First-principles data

r²SCAN+rVV10 run on Fd-3m YPt2(100) on Fd-3m C(100) finished: shortest interfacial contact distance = 2.09 angstrom
a dielectric-dependent hybrid with spin–orbit coupling run on β-Ga2O3/β-AlGaO3 on β-Al0.25Ga1.75O3(010) finished: conduction band discontinuity ΔE_c (positive if higher in β-AlGaO3) = 1.079 eV, calculated energy gap of β-Ga2O3 = 5.107 eV, calculated energy gap of β-AlGaO3 = 6.194 eV